Computed values

Task: estimate the HSE06 result for a (11-20)-oriented Zn₄CdSeTe₄ surface [No. 160] (4.3 Å thick film).
Answer: calculated minimum vertical band gap 3.118 eV

Q: What does HSE06 give for the (11-20) surface of In3Al2N2P3 [R3m] (5.7 Å film)?
A: The calculated minimum vertical band gap is 1.710 eV.

Q: What does HSE06 give for the (100) surface of LaAgO [P4/nmm] (10.0 Å film) (remark: doubtful: the gap is so narrow that the bands may be crossed or inverted)?
A: The calculated minimum vertical band gap is 0.182 eV.

Q: What does r2SCAN+D3(BJ)-ATM give for the (10-10) surface of AlSnO3 [P-31m] (8.6 Å film)?
A: The calculated minimum vertical band gap is 2.676 eV.

Q: What does HSEsol give for an ultrathin sheet of PdLi₂Br₆ [No. 162] (2L)?
A: The calculated minimum vertical band gap is 2.329 eV.

Task: estimate the HISS+SOC result for a (100)-oriented AuKCl₂ surface [No. 12] (16.3 Å thick film).
Answer: calculated minimum vertical band gap 5.587 eV

Task: estimate the optB86b-vdW result for WMoSSe3 [P21/m].
Answer: calculated minimum vertical band gap 1.311 eV

Q: What does r2SCAN give for a (100)-oriented PdF₄ surface [No. 43] (13.8 Å thick film)?
A: The calculated minimum vertical band gap is 0.219 eV.

Experimentally, bulk ZrS3 (ZrSe3 type, P21/m) has a smallest direct gap of 2.57 eV (single crystal, E perpendicular to b, optical absorption).
Task: estimate the HISS result for a sheet of ZrS3 [P21/m] (2 layers).
Answer: calculated minimum vertical band gap 2.401 eV

Q: What does LDA give for a sheet of SnSSe [C2/c] (3 layers)?
A: The calculated minimum vertical band gap is 1.105 eV.

Q: What does HSE06 give for a (100)-oriented ordered AlP₀.₂Sb₀.₈ surface [No. 82] (9.5 Å thick film)?
A: The calculated minimum vertical band gap is 0.796 eV.

Task: estimate the HSE06 result for a (11-20)-oriented ZnCaSi surface [No. 194] (8.4 Å thick film).
Answer: calculated minimum vertical band gap 0.905 eV